Simulation summary

crystal & space group & system & method & result \\
\hline
Be1 S2 Zn1 & I$\bar{4}$2d & neutral sulfur vacancy ($\mathrm{V_{S}}$), 32-atom simulation cell, with respect to the elemental phases & GGA-PBEsol & defect formation energy 3.79 eV \\
Nb2WSi2 & P4/mbm & (101) surface, 9.3 Å film & GGA-PBEsol & work function 4.06 eV \\